Calculated properties

rev-vdW-DF2 run on Y2O3(111) (bixbyite, hydroxylated, 3.1 bridging OH/nm²), band of the O-H stretch of OH bonded to three Y (one mode per cell) at the reacting site after the step O-H* + MoO2Cl2 → O-MoO2Cl* + HCl, cell covering 1.9 square nanometres (remark: the product may have lower forms) finished: mean length of the stretching bonds = 0.971 Å
rev-vdW-DF2 run on otherwise hydrogen-terminated Si(110) surface, band of the Si-H stretch of SiH2 bonded to Ge and Si (2 modes per cell) at the reacting site after the step Si2H6(g) → Si2H5* + H* (at two bonded surface atoms (bare Si and bare Ge)), cell covering 1.3 square nanometres (remark: the product may have lower forms) finished: mean length of the stretching bonds = 1.503 Å
r2SCAN+rVV10 run on α-cristobalite SiO2(101) with a single-silanol density of 4.9 nm⁻², band of the antisymmetric Ru-C stretch of CH bonded to two C and Ru (mixed with the skeletal bend at CH bonded to two C and Ru; one mode per cell) at the reacting site before the step O-Ru(C5H5)* + H2O → O-Ru(OH)* + CpH (earlier: RuCp2 binds at O-H and loses Cp as CpH), cell covering 1.6 square nanometres finished: mean length of the stretching bonds = 2.087 Å, Cartesian force constant between the bond's two atoms (along the bond) = 9.7 eV/Å², share of the named motion in the band = 69 %
rev-vdW-DF2 run on bare (0001)-oriented Ru, band of the C-C stretch of CH3 bonded to C (mixed with the symmetric N-C stretch of CH bonded to two C and N; Ru-N stretch of N bonded to two C and Ru; the 4th highest in wavenumber of 4 such; one mode per cell) at the reacting site after the step SiH3(NiPr2) → SiH3* + NiPr2*, cell covering 1.0 square nanometres (remark: the product may have lower forms) finished: mean length of the stretching bonds = 1.534 Å
rev-vdW-DF2 run on bare (111)-oriented Ir, band of the antisymmetric Si-C stretch of CH3 bonded to Si (mixed with the rock of CH3 bonded to Si; 2 modes per cell) at the reacting site before the step SiMe3* → SiMe2* + Me* (earlier: SiMe3(NMe2) dissociates at its bond to NMe2), cell covering 1.0 square nanometres finished: mean length of the stretching bonds = 1.898 Å
rev-vdW-DF2 run on bare W(110), band of the symmetric C-H stretch of CH3 bonded to Si (one mode per cell) at the reacting site after the step SiMe3(NMe2) → SiMe3* + NMe2*, 1.1 nm² cell (remark: the product may have lower forms) finished: mean length of the stretching bonds = 1.105 Å
r2SCAN+rVV10 run on β-Si3N4(0001) with 6.0 NH2/nm² and 6.0 NH/nm², band of the free N-H stretch of hydrogen-bonded NH2 bonded to Si (one mode per cell) at the reacting site before the step N-HfCl(NH2)2* + NH3 → N-Hf(NH2)3* + HCl (earlier: HfCl4 binds at N-H and loses Cl as HCl, then NH3 replaces the grafted group's Cl with NH2, releasing HCl (twice)), cell covering 1.5 square nanometres finished: mean length of the stretching bonds = 1.012 Å, Cartesian force constant between the bond's two atoms (along the bond) = 41.6 eV/Å²
r2SCAN+rVV10 run on bare (110)-oriented Mo, band of the antisymmetric C-H stretch of CH3 bonded to Ga and Mo (one mode per cell) at the reacting site after the step GaMe3 → GaMe2* + Me*, cell covering 1.1 square nanometres (remark: the product may have lower forms) finished: mean length of the stretching bonds = 1.093 Å, Cartesian force constant between the bond's two atoms (along the bond) = 30.4 eV/Å²